When an O atom (bonded to 2 In and 1 Ga; 2.61 Å from the defect) at an O vacancy (charge +2; the missing O was bonded to 2 In and 2 Zn; nearest metals Zn at 1.8 Å, Zn at 2.1 Å, In at 2.3 Å, In at 2.7 Å and Ga at 3.3 Å) in amorphous In-Ga-Zn-O (In:Ga:Zn = 2:1:1) is calculated with r2SCAN (remark: not checked against measurements; a learned potential made the glass; includes a lasting rearrangement of the glass; without the cell's charged background, about 0.2 eV higher per unit of positive charge; with the core hole its sign may differ), the initial-state O 1s binding-energy shift (relative to its element's mean in the defect-free film) is 0.18 eV and the initial-state O 1s binding-energy shift (relative to the same atom without the defect) is 0.18 eV. We ran CCSD(T)//PBE0-D3(BJ) on the gas-phase reaction ZnHI → Zn + HI (remark: not checked against measurements) and found that its reaction enthalpy at 298 K is 133.0 kJ/mol. When the reaction Ir(C2H4)(Cp)* → Ir(C2H4)* + (Cp)* on Ir(111) is calculated with r²SCAN+rVV10//rev-vdW-DF2 (remark: the same calculation in rev-vdW-DF2 missed its lab check; the barrier may be far too high, as the path may not begin at the reactant's lowest pose; DFT didn't follow the whole path), the activation barrier from the adsorbed reactant is 0.86 eV. When a V_{In} center in InP (charge 0, spin 1/2, about Cs symmetry, nucleus: In with 3 P at 2.59 to 2.60 Å, with the most spin) is calculated with HSE06 (remark: a lower, rearranged state exists; the state is in doubt; the isotropic part lacks core polarization), the principal ¹¹⁵In hyperfine value (smallest in size) is 3728 MHz, the principal ¹¹⁵In hyperfine value (middle in size) is 3728 MHz and the principal ¹¹⁵In hyperfine value (largest in size) is 3999 MHz. When Ge on Si's site next to a vacancy of Si in β-Si3N4 (P63/m) (charge -1, spin 1/2, about C1 symmetry, nucleus: N with 1 N at 1.48 Å, 1 Si at 1.76 Å and 1 Ge at 1.80 Å, part of the defect, 4.04 Å from the atom with the most spin) is calculated with PBEsol on HSE06 geometries, the isotropic ¹⁴N hyperfine coupling a is -0.14 MHz, the axial ¹⁴N hyperfine coupling b (A∥ = a + 2b) is 0.07 MHz and the net spin on the atom (in its Voronoi cell) is 0.000 electrons. We ran PBE0-D3(BJ) on the gas-phase reaction TiI4 + NH3 → TiI3(NH2) + HI (remark: not checked against measurements) and found that its reaction enthalpy at 298 K is 59.3 kJ/mol and its reaction entropy at 298 K and 1 bar is 37 J/(mol K). When one aluminum atom on an unsupported 1H-phase WSe₂ monolayer with one selenium vacancy on the upper side (adsorption geometry, approach from the underside) is calculated with r²SCAN+rVV10 (remark: this method missed its lab check), the height above the sheet's mid-plane is -3.48 Å. We ran PBEsol + a Boltzmann size-effect model on MgAlSi (#62) (monocrystalline, zero surface specularity, mean over crystallographic orientations) (remark: not checked against measurements; its bulk resistivity comes from a calculation that missed its lab check) and found that its square-wire resistivity at 295 K (5 nm wide) is 53.8 μΩ cm, its square-wire resistivity at 295 K (10 nm wide) is 34.5 μΩ cm, its square-wire resistivity at 295 K (20 nm wide) is 24.6 μΩ cm and its square-wire resistivity at 295 K (50 nm wide) is 18.8 μΩ cm. We ran HSE06 on r²SCAN geometries on an O atom (bonded to 3 Ga and 1 Zn; 3.90 Å from the defect) at interstitial H (charge -1; as H on metal; nearest metals Zn at 1.7 Å, In at 2.1 Å, Zn at 2.9 Å, Ga at 3.0 Å and In at 3.2 Å) in a-InGaZnO₄ (remark: such values missed their lab check; a learned potential made the glass; usually not the lowest form at this charge; includes a lasting rearrangement of the glass) and found that its quadrupole coupling C_Q of ¹⁷O is -2.19 MHz. We ran rev-vdW-DF2//r²SCAN+rVV10 on the reaction [C6H6N]* + HfCl4 → Cl* + [C6H6N]HfCl3 at a full inhibitor layer of aniline (bound by aniline + OH* → C6H6N* + H2O; 3.8 per nm²) on disordered RuO2 layer on Ru(0001), with 3.8 OH per nm² (a model of ruthenium's native oxide) (1.57 nm² cell) (remark: not checked against measurements; its electronic state is in doubt; one patch of a glass that a learned potential made) and found that its reaction energy (from the separated reactants to the separated products) is 0.84 eV. We ran LAK on r²SCAN geometries on C-substituted InAs (F-43m, 3.12% C occupancy on the As site, 5.6×10²⁰ cm⁻³) (neutral dopants in a periodic supercell, lattice constants fixed at the undoped r2SCAN+rVV10 values, without SOC) (remark: not checked against measurements) and found that its dopant scattering potential for holes (rms matrix element times cell volume, between states 0.52 Å⁻¹ apart and 0.24 eV from the band edge) is 44 eV Å³. We ran scalar-relativistic r²SCAN on an isolated pair of neutral Ga and Hf atoms (lowest electronic state found, relative to the separate atoms) (remark: not checked against measurements) and found that its interaction energy (0.8 Å apart) is 442.4 eV and its interaction energy (0.9 Å apart) is 266.8 eV.